First-principles data

silicon(IV) oxide (SiO2) (P3121, #152), α-quartz type, equibiaxial tensile strain in the (11-20) plane, relaxed along the plane normal by r2SCAN (remark: on a k-mesh that may miss the band edges) → calculated band gap (at 0% biaxial strain) 6.62 eV, calculated band gap (at 0.8% biaxial strain) 6.57 eV, calculated band gap (at 2% biaxial strain) 6.48 eV, calculated band gap (at 4% biaxial strain) 6.28 eV, calculated band gap (at 4.5% biaxial strain) 6.22 eV, calculated band gap (at 5% biaxial strain) 6.12 eV
O at an interstitial site in amorphous In-Ga-Zn oxide (In:Ga:Zn = 1:1:4 at. ratio), mean over 3 sites with 1 In + 2 Zn around the defect's anion, Fermi level at the conduction band minimum, against ½O2 by HSE06 (remark: a learned potential made the glass; not checked against measurements, and a related check on crystals missed) → formation energy (charge -2) -1.02 eV
amorphous SiBCN with 8% H (modelled as Si28B24N54C8H10), one triplet O2 molecule by rev-vdW-DF2 on r²SCAN+rVV10 geometries (remark: not checked against measurements; the glass is a bond-switching model; the search can miss sites where the gas takes an electron or reacts; in some cells counted from a lower form of the glass, or another electronic state may be lower, or a lower site may be missing) → solution energy at the lowest site (from the free gas, negative if bound, median over 5 cells) -0.34 eV
amorphous mixed oxide of indium, gallium and zinc in the atomic proportions 4:2:3, O atom (bonded to 2 In and 2 Zn at 1.95 to 2.51 Å), pristine structure from quench run 1 by HSE06 on r²SCAN geometries (remark: such values missed their lab check; a learned potential made the glass) → quadrupole coupling C_Q of ¹⁷O -3.39 MHz
AlMe2(OiPr) adsorbed on fluorinated wurtzite ZnO(10-10), with 11.9 F per nm², 0.75 intact molecules per nm² by r²SCAN+rVV10 (remark: the surface is metastable, as it has a lower form; at best metastable, as a reacted form is lower in r2SCAN+rVV10; a bond of the surface opens) → net Bader charge on the adsorbate 0.20 e, vacuum level shift on adsorption -0.55 eV
W (110), bare, reaction HfCp2Cl2 → Hf(C5H5)2Cl* + Cl* (HfCp2Cl2 = dichlorobis(cyclopentadienyl)hafnium) at a full inhibitor layer of (dimethylamino)trimethylsilane (bound by SiMe3(NMe2) → SiC5H14N* + ½ H2; 2.0 per nm²), less one molecule per cell,, 1.48 nm² slab cell, gas phase at 10 Pa by transition-state theory on optB88-vdW//r²SCAN+rVV10 (remark: not checked against measurements; with estimated vibrations) → log10 of the forward rate per site in s⁻¹, ignoring the reverse reaction (250 °C) 4.1
P21/c-phase HfO2 with 12.5% of the cation sites taken by Al and 6.25% of the anion sites taken by F, unstressed, disorder represented by a single Hf28Al4O60F4 quasirandom cell by HSE06 on r²SCAN+rVV10 geometries (remark: not checked against measurements; a more distorted form of the stress-free polar phase is lower) → highest filled level relative to the polar Pca21 phase's (aligned at the anions) 0.02 eV, lowest empty level relative to the polar Pca21 phase's (aligned at the anions) -0.21 eV
tetragonal strontium titanium trioxide (I4/mcm, #140), Al-on-Ti substitution (Al_Ti), charge 0, spin 1/2, about C1 symmetry, nucleus: Ti with 6 O at 1.82 to 2.16 Å, 2.16 Å from the atom with the most spin by r²SCAN on HSE06 geometries (remark: this charge is never the stable one; some of the distortion may be the host's own) → net spin on the atom (in its Voronoi cell) -0.019 electrons
distorted form of the adsorbate-free c-TaN(100) surface, surface Ta atom (bonded to 5 N, and to N and Si of the adsorbate; 0.4 Å below the adsorbate-free surface's top heavy atom) beside reacted SiH3(NiPr2) (split into C6H16NSi (on N and Ta) and H (on Ta)), areal coverage of 0.65 per square nanometer by RPBE ΔSCF on r²SCAN+rVV10 geometries (remark: its lab check passed, but had no case like this; the thin slab distorts; the surface is metastable, as it has a lower form; the slab is probably too thin, so it may be 0.4 eV off; other products may be lower) → core-level Ta 4f7/2 binding-energy shift (relative to the substrate's own line) -0.08 eV
near-interfacial V_O defect with one H atom added, a-SiO2 on a-InGaZnO4, model #2, a-InGaZnO4 side of interface 1, d = 6.6 Å by r2SCAN (remark: one site in one model; a metastable level in HSE06; the glass itself may hold the carrier; the passivant doesn't stay bonded at the defect; the same calculation in HSE06 missed its lab check) → transition level above valence band of amorphous InGaZnO4 (+2/+1) 0.96 eV
reaction SiOCH(CH2N(CH3)2)(CH3)* → dmap* + Si* on Ni/Si-terminated NiSi(111), dmap: 1-dimethylamino-2-propoxide by rev-vdW-DF2 (remark: a lower path, on which other bonds change too, may exist; a much lower path may exist) → O-Si distance in the transition state (breaking bond) 2.16 Å, magnitude of the transition state's imaginary frequency (rigid slab) 51 cm-1, net Bader charge on the adsorbate in the transition state -0.50 e, zero-point correction to the forward barrier -0.04 eV
bulk ZnO (P63mc) in which antimony occupies 2.78% of the zinc positions (impurity density 1.2×10²¹ cm⁻³), periodic impurity array (q = 0), undoped r2SCAN latt. params., site sym. 3m, w/o SOC by TASK on r²SCAN geometries (remark: not checked against measurements; another form is close in energy, and other methods may prefer it) → shift on doping of the lowest level into which the valence band edge splits -0.474 eV, spectral weight of the lowest level into which the valence band edge splits 7 %, shift on doping of the second-lowest level into which the valence band edge splits 0.052 eV, spectral weight of the second-lowest level into which the valence band edge splits 80 %